DFT results

Formula & Space group & Case & Theory & Result \\
\hline
cubic gallium phosphide & F-43m & As_Ga at the perfect screw dislocation, Burgers vector 1/2⟨110⟩, line along ⟨110⟩, core structure: glide set, reconstructed with a double period, one defect per 15.4 Å of line & r²SCAN & shortest interatomic distance from As in the bulk crystal (charge state +1) 2.44 Å; q_Löwdin(As), bulk, defect charge +1 0.32 e; Hirshfeld magnetic moment of As in the bulk in charge state +1 0.10 μ_B \\
hexagonal silicon carbide & P63mc & As_Si at a 90° Si-core Shockley partial on the (0001) basal plane, 4H polytype, Burgers vector 1/3⟨1-100⟩, line along ⟨11-20⟩, glide plane (0001), core structure: glide set, with the double-period reconstruction, one defect per 12.3 Å of line & r²SCAN & dNN(As) at the dislocation core, q = +1 1.91 Å; q_Löwdin(As) at the dislocation core, defect charge q = +1 0.82 e; separation between the most favourable binding site and the centre of the dislocation core in charge state +1 2.5 Å; ΔV/V (Voronoi) of its most favorable site in the clean core (q = +1) 12.3 % \\